Calculated properties

Formula & Space group & Method & Result \\
\hline
Ga$_{6}$RhSr & P4/mmm & DFT-HSE06 & theoretical band gap 0.00 eV \\
Bi$_{2}$CaSrBa$_{2}$Br$_{2}$ & R3m & rev-vdW-DF2 & average volume per atom 42.0 Å³ per atom \\